Computed values

[r2SCAN meta-GGA] CsTiI3 (P63/mmc), +2% biaxial strain in the (10-10) plane, other dimensions held (remark: doubtful: the run may have ended in a false, metastable or unconverged electronic or spin state): density of states within about 0.2 eV of the Fermi level = 0.852 states/eV per atom
[DFT (PBEsol)] Ge2SeTe, 2D sheet, +0.75% biaxial strain in its plane (remark: doubtful): electron affinity = 3.7 eV
[PET-OMat-S (machine-learned potential)] LaBiTe (P4/nmm): elastic constant C44 = 21.32 GPa, Poisson's ratio (Hill average) = 0.262, longitudinal speed of sound in a polycrystal = 3.278 km/s, transverse speed of sound in a polycrystal = 1.862 km/s, elastic Debye temperature = 191.9 K
[SevenNet-0 (machine-learned potential)] Hf3Zr2Co2 (#12) (remark: without LO-TO splitting): top optical phonon = 172 cm-1
[SevenNet-l3i5 (machine-learned potential)] ScTi2Mn3 (P4/mmm): energy of formation = -0.2 eV/atom
[HSE06 hybrid DFT] Sb4SiSe8 (#216) (remark: doubtful: it includes the strain energy of another functional's geometry): energy of formation = -0.3 eV/atom
[r2SCAN meta-GGA] K3TeO3F3 (#146) (remark: doubtful: two programs disagree under PBEsol): mean distance to the nearest neighbour = 2.145 Å, lattice constant c = 15.02 Å
[rSCAN] ZrPtS4 (#10): mean electron mass = 0.45 m_e